butanal adsorbed on α-cristobalite SiO2(101) with 2.4 OSiMe3 and 2.4 OH per nm², coverage 0.61 per nm², intact by ωB97M-V//r2SCAN+rVV10 (remark: not checked against measurements; distant slab atoms move, so it may depend on the cell's size; one of several forms of this termination; at best metastable, as a reacted form is lower in r2SCAN+rVV10) => adsorption energy (negative if bound) -0.80 eV